First-principles data

[HSE06] Mg2CdHgZn2Te6 (P2): theoretical density = 5.984 g/cm³, mean nearest-neighbour (NN) spacing = 2.765 Å, lattice parameter a = 4.552 Å, lattice constant b = 10.18 Å, c lattice constant = 7.531 Å, conventional unit cell angle β = 90.09 degrees
[r2SCAN] Sr2SeTe (P4/nmm): theoretical density = 3.980 g/cm³, mean nearest-neighbour (NN) spacing = 3.012 Å, lattice parameter a = 5.408 Å, c lattice constant = 10.89 Å, average distance from the Se site to its 5 nearest neighbors = 2.936 Å
[PBEsol] Ba2ZnO3 (Cmc21, #36): theoretical density = 6.059 g/cm³, mean nearest-neighbour (NN) spacing = 2.154 Å, lattice parameter a = 12.38 Å, lattice constant b = 5.894 Å, c lattice constant = 5.828 Å, average distance from the Ba site to its 5 nearest neighbors = 2.671 Å
[r2SCAN] K2BaTa2O7 (I4/mmm): theoretical density = 6.479 g/cm³, mean nearest-neighbour (NN) spacing = 2.156 Å, lattice parameter a = 4.011 Å, c lattice constant = 21.96 Å, average distance from the Ba site to its 12 nearest neighbors = 2.840 Å
[r2SCAN] LiYS2 (I41/amd, #141): theoretical density = 3.222 g/cm³, mean nearest-neighbour (NN) spacing = 2.716 Å, lattice parameter a = 5.430 Å, c lattice constant = 11.18 Å, average distance d_avg from Y to the 6 nearest atoms = 2.719 Å
[r2SCAN] CaZnHf2O6 (Imm2, #44): theoretical density = 7.595 g/cm³, mean nearest-neighbour (NN) spacing = 2.062 Å, lattice parameter a = 5.756 Å, lattice constant b = 7.828 Å, c lattice constant = 5.419 Å, average distance from the Zn site to its 5 nearest neighbors = 2.150 Å
[rVV10] TiTeS (Cm, #8): theoretical density = 4.708 g/cm³, mean nearest-neighbour (NN) spacing = 2.560 Å, lattice parameter a = 6.155 Å, lattice constant b = 10.62 Å, c lattice constant = 6.822 Å, conventional unit cell angle β = 100.1 degrees
[r2SCAN] In2S2Se (I41md, #109): theoretical density = 3.962 g/cm³, mean nearest-neighbour (NN) spacing = 2.489 Å, lattice parameter a = 7.402 Å, c lattice constant = 11.41 Å, average distance from the In site to its 4 nearest neighbors = 2.523 Å
[r2SCAN] LaTaN2Te (P4mm): theoretical density = 7.587 g/cm³, mean nearest-neighbour (NN) spacing = 2.268 Å, lattice parameter a = 4.007 Å, c lattice constant = 6.483 Å, average distance from the Te site to its first coordination shell = 2.687 Å
[HSE06] BeGa2Te3Se (P1, #1): theoretical density = 5.326 g/cm³, mean nearest-neighbour (NN) spacing = 2.405 Å, lattice parameter a = 5.736 Å, lattice constant b = 5.744 Å, c lattice constant = 7.021 Å, average distance d_avg from Ga to the 4 nearest atoms = 2.587 Å
[r2SCAN] Ti3CoRh2 (P4/mmm, #123): theoretical density = 7.908 g/cm³, mean nearest-neighbour (NN) spacing = 2.631 Å
[HSE06] Ga2Al2TeSe5 (P1): theoretical density = 4.396 g/cm³, mean nearest-neighbour (NN) spacing = 2.392 Å, lattice parameter a = 6.893 Å, lattice constant b = 6.992 Å, c lattice constant = 7.523 Å, average distance d_avg from Se to the 2 nearest atoms = 2.400 Å
[HSE06] TlCdInCl6 (P312, #149): theoretical density = 3.787 g/cm³, mean nearest-neighbour (NN) spacing = 2.630 Å, lattice parameter a = 6.754 Å, c lattice constant = 7.153 Å, average distance from the Cd site to its 6 nearest neighbors = 2.645 Å
[r2SCAN] KLiPdO2 (C2/m, #12): theoretical density = 3.885 g/cm³, mean nearest-neighbour (NN) spacing = 2.115 Å, lattice parameter a = 10.16 Å, lattice constant b = 5.588 Å, c lattice constant = 5.761 Å, conventional unit cell angle β = 105.4 degrees
[r2SCAN] Cu2ZnPbS4 (I-42m, #121): theoretical density = 5.306 g/cm³, mean nearest-neighbour (NN) spacing = 2.340 Å, lattice parameter a = 5.511 Å, c lattice constant = 10.88 Å, average distance from the Pb site to its 4 nearest neighbors = 2.601 Å
[r2SCAN] MgSc2SiO6 (R-3, #148): theoretical density = 4.023 g/cm³, mean nearest-neighbour (NN) spacing = 1.870 Å, lattice parameter a = 5.188 Å, c lattice constant = 12.66 Å, average distance from the Sc site to its 3 nearest neighbors = 2.053 Å
[r2SCAN] BaMg4Ga2Pb (P4/mmm): theoretical density = 4.625 g/cm³, mean nearest-neighbour (NN) spacing = 2.877 Å, lattice parameter a = 4.757 Å, c lattice constant = 9.220 Å, average distance from the Pb site to its 8 nearest neighbors = 2.958 Å
[r2SCAN] ordered Hg0.5Cd0.5S0.5Se0.5 (R3m, #160): theoretical density = 6.422 g/cm³, mean nearest-neighbour (NN) spacing = 2.578 Å, lattice parameter a = 4.268 Å, c lattice constant = 20.85 Å, average distance from the Hg site to its 4 nearest neighbors = 2.612 Å
[rVV10] TiAs2O6Br2 (P-3, #147): theoretical density = 3.993 g/cm³, mean nearest-neighbour (NN) spacing = 1.849 Å, lattice parameter a = 5.532 Å, c lattice constant = 7.116 Å, average distance from the Br site to its first coordination shell = 2.336 Å
[r2SCAN+rVV10] ordered PtS0.75Se0.75Te0.5 (P3m1, #156): theoretical density = 8.568 g/cm³, mean nearest-neighbour (NN) spacing = 2.500 Å, lattice parameter a = 3.713 Å, c lattice constant = 22.22 Å, average distance from the Pt site to its first coordination shell = 2.501 Å
[r2SCAN] BaZnOTe (P63mc, #186): theoretical density = 5.548 g/cm³, mean nearest-neighbour (NN) spacing = 2.273 Å, lattice parameter a = 4.319 Å, c lattice constant = 12.83 Å, average distance from the Ba site to its 3 nearest neighbors = 2.590 Å
[r2SCAN] Li2AuAs (P63/mmc, #194): theoretical density = 7.043 g/cm³, mean nearest-neighbour (NN) spacing = 2.598 Å, lattice parameter a = 4.425 Å, c lattice constant = 7.946 Å, average distance from the Au site to its 3 nearest neighbors = 2.555 Å
[r2SCAN] Lu2TeSeH2 (P-6m2, #187), superlattice period 1 + 1: theoretical density = 9.160 g/cm³, mean nearest-neighbour (NN) spacing = 2.461 Å, lattice parameter a = 3.822 Å, c lattice constant = 8.004 Å, average distance d_avg from Te to the 12 nearest atoms = 3.042 Å, average distance d_avg from Se to the 12 nearest atoms = 2.917 Å
[HSE06] Cd4BeS4Se (R3m): theoretical density = 4.633 g/cm³, mean nearest-neighbour (NN) spacing = 2.421 Å, lattice parameter a = 4.049 Å, c lattice constant = 50.43 Å, average distance from the Be site to its 4 nearest neighbors = 2.318 Å
[r2SCAN] SnSTe (F-43m, #216): theoretical density = 5.252 g/cm³, mean nearest-neighbour (NN) spacing = 2.719 Å, lattice parameter a = 11.21 Å, average distance from the Sn site to its 3 nearest neighbors = 2.602 Å
[PBEsol] Ag3WO3F3 (R3, #146): theoretical density = 7.205 g/cm³, mean nearest-neighbour (NN) spacing = 2.018 Å, lattice parameter a = 5.953 Å, c lattice constant = 13.80 Å, average distance from the Ag site to its 6 nearest neighbors = 2.528 Å
[PBEsol] Ca3MgAg5La3 (Imm2): theoretical density = 5.882 g/cm³, mean nearest-neighbour (NN) spacing = 3.176 Å, lattice parameter a = 5.255 Å, lattice constant b = 15.79 Å, c lattice constant = 7.491 Å, average distance d_avg from Mg to the 8 nearest atoms = 3.291 Å
[r2SCAN] ordered Hf0.5Ti0.5Sn (P4/mmm, #123): theoretical density = 9.352 g/cm³, mean nearest-neighbour (NN) spacing = 3.053 Å, lattice parameter a = 4.423 Å, c lattice constant = 4.210 Å, average distance from the Sn site to its 12 nearest neighbors = 3.078 Å
[PBEsol] YSc3Pt4Sb4 (P-43m, #215): theoretical density = 9.583 g/cm³, mean nearest-neighbour (NN) spacing = 2.739 Å, lattice parameter a = 6.369 Å, average distance d_avg from Y to the 4 nearest atoms = 2.817 Å, average distance d_avg from Sc to the 4 nearest atoms = 2.739 Å
[r2SCAN] Ga4N2PAs (I-4, #82): theoretical density = 5.452 g/cm³, mean nearest-neighbour (NN) spacing = 2.091 Å, lattice parameter a = 5.044 Å, c lattice constant = 9.884 Å, average distance from the Ga site to its 2 nearest neighbors = 1.999 Å
[r2SCAN] ordered ZnSe0.6Te0.4 (C2/m, #12): theoretical density = 6.444 g/cm³, mean nearest-neighbour (NN) spacing = 2.592 Å, lattice parameter a = 13.08 Å, lattice constant b = 3.818 Å, c lattice constant = 9.624 Å, conventional unit cell angle β = 118.5 degrees
[r2SCAN] LiAgPb2I6 (R3, #146): theoretical density = 5.606 g/cm³, mean nearest-neighbour (NN) spacing = 3.048 Å, lattice parameter a = 7.867 Å, c lattice constant = 21.40 Å, average distance from the I site to its 4 nearest neighbors = 3.156 Å